Calculated properties

ScBa₂TaO₆ (P4/mmm, #123) was studied in PBEsol, where its volume equals 13.9 Å³/atom.
Within SevenNet-l3i5 (machine-learned potential), Ge2TiZrO6 (P4/mmm) is found to have a formation energy of -1.92 eV/atom.
AgBiNCl (R3m, #160) was studied in revPBE, where its computed band gap equals 0.78 eV.
Within PET-OMat-S (machine-learned potential), Fe₆PtAg (P4/mmm, #123) (remark: doubtful: it relaxed to a cell whose proportions differ from the given one's by over 8%; without LO-TO splitting) is found to have a highest zone-center phonon frequency of 257 cm-1.
Within LDA, Hg₂H (P3̄m1, #164) (in the Ag₂H lattice) is found to have a density of states within about 0.2 eV of the Fermi level of 0.278 states/eV per atom and a mean Fermi velocity of 12.03 10⁵ m/s.
Co₂RhNiP₂ (P6̄2m, #189) (uniaxially strained by +2% along [0001], zero transverse strain) was studied in MACE-MPA-0 (machine-learned potential), where its energy relative to the unstrained cell equals 3.558 meV/atom and its uniaxial stress, positive in tension equals 4.871 GPa.
hcp copper (P6₃/mmc, #194) (biaxially strained by +0.8% in the (0001) plane) was studied in PBEsol, where its strain normal to the (0001) plane equals -0.529 %.
LiMg₂ (P6₃/mmc, #194) was studied in PBE, where its lattice constant a equals 3.151 Å, its lattice constant c equals 15.12 Å, its density equals 1.419 g/cm³, its mean distance to the nearest neighbour equals 3.064 Å, its shortest distance from Li to its first shell of neighbours equals 3.064 Å and its longest distance from Li to its first shell of neighbours equals 3.151 Å.
Within MACE-MPA-0 (machine-learned potential), WMoIr3Al7 (P312) is found to have an elastic constant C44 of 72.56 GPa, a Poisson's ratio (Hill average) of 0.325, a longitudinal speed of sound in a polycrystal of 5.182 km/s, a transverse speed of sound in a polycrystal of 2.639 km/s and an elastic Debye temperature of 359.5 K.
Within PET-OMat-S (machine-learned potential), HfVN₂ (P6̄m2, #187) (biaxially strained by -1.2% in the (0001) plane) (remark: without LO-TO splitting) is found to have a highest zone-center phonon frequency of 666 cm-1.
Within r2SCAN, ordered GaP₀.₅As₀.₅ (P4̄m2, #115) (remark: without LO-TO splitting) is found to have a highest zone-center phonon frequency of 366 cm-1.
Within PBEsol, NiAuSn₆Bi₂ (P2, #3) is found to have a mean distance from the Ni site to its 8 nearest neighbours of 2.736 Å.
Within PBEsol, KNaVF6 (F-43m) (-2% biaxial strain in the (001) plane) is found to have a computed band gap of 0.00 eV.
Within rVV10, ordered W₀.₇₅Mo₀.₂₅Se₂ (P6̄m2, #187) (biaxially strained by +1% in the (0001) plane) is found to have a computed band gap of 0.73 eV.
MoWSSe3 (P3m1) (+1.5% uniaxial strain along [0001]) was studied in LDA, where its computed smallest direct gap equals 0.965 eV.
Cd₃Cu₃P₄ (P4̄2m, #111) (under 2 GPa) was studied in PBE, where its lattice constant a equals 5.811 Å, its lattice constant c equals 5.708 Å, its density equals 5.615 g/cm³, its mean distance to the nearest neighbour equals 2.443 Å, its shortest distance from Cu to its first shell of neighbours equals 2.339 Å and its longest distance from Cu to its first shell of neighbours equals 2.348 Å.